First-principles data

compound & symmetry & case & method & remark & result \\
\hline
BaGeB$_{2}$Se$_{6}$ & No. 1 & holes & HSE06+SOC & - & S at carrier concentration 1e+18 cm⁻³ and T = 900 K 738 μV/K; S at carrier concentration 1e+19 cm⁻³ and T = 900 K 539 μV/K; S at carrier concentration 1e+20 cm⁻³ and T = 900 K 343 μV/K; S at carrier concentration 1e+21 cm⁻³ and T = 900 K 157 μV/K \\
BiAlTeO$_{6}$ & No. 163 & holes & r²SCAN+SOC & - & S at carrier concentration 1e+18 cm⁻³ and T = 900 K 682 μV/K; S at carrier concentration 1e+19 cm⁻³ and T = 900 K 484 μV/K; S at carrier concentration 1e+20 cm⁻³ and T = 900 K 293 μV/K; S at carrier concentration 1e+21 cm⁻³ and T = 900 K 138 μV/K \\
antiperovskite Ca$_{3}$BiN & - & holes & r²SCAN+SOC & The undoped crystal's own electrons and holes change the coefficient by 10 μV/K or more up to 10¹⁸ per cm³ at 600 K and up to 10¹⁹ at 900 K, and the second set's often at heavier doping and lower temperature too. Those values hang on the gap, and on giving electrons and holes the same relaxation time. r2SCAN usually makes a gap too narrow. HSE06 gives these bands a gap of 0.63 eV & S at carrier concentration 1e+18 cm⁻³ and T = 900 K 121 μV/K; S at carrier concentration 1e+19 cm⁻³ and T = 900 K 242 μV/K; S at carrier concentration 1e+20 cm⁻³ and T = 900 K 120 μV/K \\
Cs2PdI2Br4 & I4/mmm & p-type transport & r²SCAN+SOC & The undoped crystal's own electrons and holes change the coefficient by 10 μV/K or more up to 10¹⁹ per cm³ at 600 K and up to 10²⁰ at 900 K, and the second set's often at heavier doping and lower temperature too. Those values, of which some even have their sign reversed, hang on the gap, and on giving electrons and holes the same relaxation time. r2SCAN usually makes a gap too narrow. HSE06 gives these bands a gap of 1.02 eV & S at carrier concentration 1e+18 cm⁻³ and T = 900 K -306 μV/K; S at carrier concentration 1e+19 cm⁻³ and T = 900 K -207 μV/K; S at carrier concentration 1e+20 cm⁻³ and T = 900 K 262 μV/K; S at carrier concentration 1e+21 cm⁻³ and T = 900 K 138 μV/K \\
Ca$_{2}$MgO$_{3}$ & No. 164 & holes & r²SCAN+SOC & - & S at carrier concentration 1e+18 cm⁻³ and T = 900 K 793 μV/K; S at carrier concentration 1e+19 cm⁻³ and T = 900 K 595 μV/K; S at carrier concentration 1e+20 cm⁻³ and T = 900 K 400 μV/K; S at carrier concentration 1e+21 cm⁻³ and T = 900 K 220 μV/K \\
CsAu$_{3}$S$_{2}$ & No. 164 & electrons & HSE06+SOC & - & S at carrier concentration 1e+18 cm⁻³ and T = 900 K -667 μV/K; S at carrier concentration 1e+19 cm⁻³ and T = 900 K -470 μV/K; S at carrier concentration 1e+20 cm⁻³ and T = 900 K -282 μV/K; S at carrier concentration 1e+21 cm⁻³ and T = 900 K -125 μV/K \\
Ba$_{2}$SrSnS$_{4}$ & No. 74 & electrons & r²SCAN+SOC & - & S at carrier concentration 1e+18 cm⁻³ and T = 900 K -623 μV/K; S at carrier concentration 1e+19 cm⁻³ and T = 900 K -426 μV/K; S at carrier concentration 1e+20 cm⁻³ and T = 900 K -247 μV/K; S at carrier concentration 1e+21 cm⁻³ and T = 900 K -109 μV/K \\
ZrTiSe$_{4}$ & No. 10 & electrons & HSE06+SOC & - & S at carrier concentration 1e+18 cm⁻³ and T = 900 K 62 μV/K; S at carrier concentration 1e+19 cm⁻³ and T = 900 K 6 μV/K; S at carrier concentration 1e+20 cm⁻³ and T = 900 K -260 μV/K; S at carrier concentration 1e+21 cm⁻³ and T = 900 K -158 μV/K \\
Tl$_{2}$O (dithallium oxide) & No. 166 & electrons & HSE06+SOC & - & S at carrier concentration 1e+18 cm⁻³ and T = 900 K -400 μV/K; S at carrier concentration 1e+19 cm⁻³ and T = 900 K -401 μV/K; S at carrier concentration 1e+20 cm⁻³ and T = 900 K -218 μV/K; S at carrier concentration 1e+21 cm⁻³ and T = 900 K -80 μV/K \\
Sr2Sb2O7 & Imma & holes & r²SCAN+SOC & - & S at carrier concentration 1e+18 cm⁻³ and T = 900 K 777 μV/K; S at carrier concentration 1e+19 cm⁻³ and T = 900 K 578 μV/K; S at carrier concentration 1e+20 cm⁻³ and T = 900 K 380 μV/K; S at carrier concentration 1e+21 cm⁻³ and T = 900 K 185 μV/K \\
BiMgO(AsO$_{4}$) & No. 2 & holes & r²SCAN+SOC & - & S at carrier concentration 1e+18 cm⁻³ and T = 900 K 760 μV/K; S at carrier concentration 1e+19 cm⁻³ and T = 900 K 561 μV/K; S at carrier concentration 1e+20 cm⁻³ and T = 900 K 363 μV/K; S at carrier concentration 1e+21 cm⁻³ and T = 900 K 166 μV/K \\
BaBi2O6 & P-31m & holes & r²SCAN+SOC & - & S at carrier concentration 1e+18 cm⁻³ and T = 900 K 896 μV/K; S at carrier concentration 1e+19 cm⁻³ and T = 900 K 698 μV/K; S at carrier concentration 1e+20 cm⁻³ and T = 900 K 499 μV/K; S at carrier concentration 1e+21 cm⁻³ and T = 900 K 301 μV/K \\